We ran PBEsol on a single Ta adatom on diamond(111), with one H on each top C atom (remark: the same calculation in r2SCAN+rVV10 missed its lab check on barriers) and found that its hopping diffusion barrier in the easiest direction is 0.039 eV.
When Sb_1 on Pd(111) is calculated with r2SCAN+rVV10 (remark: this method missed its lab check on barriers; the slab's magnetism may be an artefact), the hopping diffusion barrier in the easiest direction is 0.138 eV.
We ran PBEsol on C_1 on Zr(0001) (remark: the same calculation in r2SCAN+rVV10 missed its lab check on barriers; the adatom is metastable, as it's lower once it enters or rearranges the surface; it may sink or react before it hops) and found that its hopping diffusion barrier in the easiest direction is 0.756 eV.
We ran rev-vdW-DF2 on an isolated F adatom on a 1T-PtSe2 monolayer (remark: the same calculation in r2SCAN+rVV10 missed its lab check on barriers) and found that its hopping diffusion barrier in the easiest direction is 0.229 eV.
When a single In adatom on 1L-WSe2 is calculated with rev-vdW-DF2 (remark: the same calculation in r2SCAN+rVV10 missed its lab check on barriers), the hopping diffusion barrier in the easiest direction is 0.086 eV.
We ran r2SCAN+rVV10 on a single Co adatom on the Cu(111) surface alloy with 25 at.% Cr in the outermost layer (remark: not checked against measurements; functionals disagree on its spin; the added element's arrangement is assumed) and found that its hopping diffusion barrier in the easiest direction is 0.417 eV and its barrier for exchange with a surface atom is 0.825 eV.
When S/β-Si3N4(0001) (single adatom, clean surface) is calculated with rev-vdW-DF2 (remark: the same calculation in r2SCAN+rVV10 missed its lab check on barriers; a lower site may have been missed; the adatom is metastable, as it's lower once it enters or rearranges the surface; it may sink or react before it hops; the surface is metastable, as it has a lower form), the hopping diffusion barrier in the easiest direction is 1.409 eV.
We ran PBEsol on a single Ga adatom on 1L-MoSe2 (remark: the same calculation in r2SCAN+rVV10 missed its lab check on barriers) and found that its hopping diffusion barrier in the easiest direction is 0.193 eV.
We ran r2SCAN+rVV10 on Re_1 on Fe(100) (remark: this method missed its lab check on barriers) and found that its hopping diffusion barrier in the easiest direction is 1.007 eV and its barrier for exchange with a surface atom is 0.818 eV.
We ran RPBE on a single bismuth adatom on the clean (001) face of tetragonal W2N isostructural with β-Mo2N (remark: the same calculation in r2SCAN+rVV10 missed its lab check on barriers; the surface is metastable, as it has a lower form) and found that its hopping diffusion barrier in the easiest direction is 1.436 eV.
When an isolated Pt adatom on clean wurtzite ZnO(10-10) is calculated with PBEsol (remark: the same calculation in r2SCAN+rVV10 missed its lab check on barriers; the adatom is metastable, as it's lower once it enters or rearranges the surface), the hopping diffusion barrier in the easiest direction is 0.295 eV and the hopping diffusion barrier in the second easiest direction is 1.334 eV.
When a single Mg adatom on W(211) is calculated with r2SCAN+rVV10 (remark: this method missed its lab check on barriers; the program warned about an electronic state; the slab's magnetism may be an artefact), the hopping diffusion barrier in the easiest direction is 0.243 eV and the hopping diffusion barrier in the second easiest direction is 1.143 eV.
We ran r2SCAN+rVV10 on Ge_1 on Al(111) (remark: this method missed its lab check on barriers) and found that its hopping diffusion barrier in the easiest direction is 0.052 eV.
When a single Au adatom on θ-TaN(0001), with a full layer of NH in the places of the next N is calculated with r2SCAN+rVV10 (remark: this method missed its lab check on barriers; the program warned about an electronic state; the slab's magnetism may be an artefact; an idealized termination), the hopping diffusion barrier in the easiest direction is 0.015 eV.
When Pt_1 on Ir(100) is calculated with RPBE (remark: the same calculation in r2SCAN+rVV10 missed its lab check on barriers), the hopping diffusion barrier in the easiest direction is 0.895 eV and the barrier for exchange with a surface atom is 1.006 eV.
When Zr_1 on Ru(10-10) is calculated with PBEsol (remark: the same calculation in r2SCAN+rVV10 missed its lab check on barriers), the hopping diffusion barrier in the easiest direction is 0.058 eV and the hopping diffusion barrier in the second easiest direction is 1.222 eV.
When a single Hf adatom on bare TiC(100) is calculated with r2SCAN+rVV10 (remark: this method missed its lab check on barriers), the hopping diffusion barrier in the easiest direction is 0.632 eV.
We ran PBEsol on a single Mg adatom on clean GaN(10-10) (remark: the same calculation in r2SCAN+rVV10 missed its lab check on barriers; the adatom is metastable, as it's lower once it enters or rearranges the surface) and found that its hopping diffusion barrier in the easiest direction is 0.234 eV and its hopping diffusion barrier in the second easiest direction is 1.113 eV.
We ran r2SCAN+rVV10 on an isolated Ni adatom on a 1T-PtS2 monolayer (remark: this method missed its lab check on barriers) and found that its hopping diffusion barrier in the easiest direction is 0.307 eV.
We ran RPBE on a single Ti adatom on Rh(111) under 1.5% of biaxial tension (remark: not checked against measurements) and found that its hopping diffusion barrier in the easiest direction is 0.287 eV.
When a single Au adatom on monolayer MoS2 under 1.5% of biaxial tension is calculated with r2SCAN+rVV10 (remark: this method missed its lab check on barriers), the hopping diffusion barrier in the easiest direction is 0.071 eV.
We ran RPBE on one Re adatom on a bare (010)-oriented NiSi surface (Pnma cell with its shortest axis along b) (remark: the same calculation in r2SCAN+rVV10 missed its lab check on barriers; probably depends on the cell's size; the thin slab distorts; the surface is metastable, as it has a lower form) and found that its hopping diffusion barrier in the easiest direction is 2.382 eV.
When a single V adatom on bare AlN(10-10) is calculated with PBEsol (remark: the same calculation in r2SCAN+rVV10 missed its lab check on barriers; assumes that the spin changes freely along the path), the hopping diffusion barrier in the easiest direction is 0.854 eV and the hopping diffusion barrier in the second easiest direction is 2.286 eV.
When a lone Rh adatom on the dehydroxylated, siloxane-reconstructed α-quartz SiO2(0001) surface is calculated with r2SCAN+rVV10 (remark: this method missed its lab check on barriers; the search for paths was incomplete; the adatom is metastable, as it's lower once it enters or rearranges the surface; it may sink or react before it hops; a lower route may have been missed; assumes that the spin changes freely along the path; functionals disagree on its spin), the hopping diffusion barrier in the easiest direction is 0.200 eV and the hopping diffusion barrier in the second easiest direction is 0.209 eV.
When a lone Ni adatom on 3% biaxially compressed Mo(110) is calculated with r2SCAN+rVV10 (remark: not checked against measurements), the hopping diffusion barrier in the easiest direction is 0.429 eV.
When an isolated N adatom on a 1T-ZrS2 monolayer is calculated with HSE06//r2SCAN+rVV10 (remark: the same calculation in r2SCAN+rVV10 missed its lab check on barriers; the adatom is metastable, as it's lower once it enters or rearranges the surface; it may sink or react before it hops; may depend on the cell and k-mesh), the hopping diffusion barrier in the easiest direction is 1.414 eV.
When Sb_1 on Nb(110) is calculated with RPBE (remark: the same calculation in r2SCAN+rVV10 missed its lab check on barriers), the hopping diffusion barrier in the easiest direction is 0.360 eV.
When B_1 on Hf(0001) is calculated with r2SCAN+rVV10 (remark: this method missed its lab check on barriers; the slab's magnetism may be an artefact), the hopping diffusion barrier in the easiest direction is 0.601 eV.
We ran PBEsol on a lone Ni adatom on 1.5% biaxially compressed Au(111) (remark: not checked against measurements) and found that its hopping diffusion barrier in the easiest direction is 0.144 eV.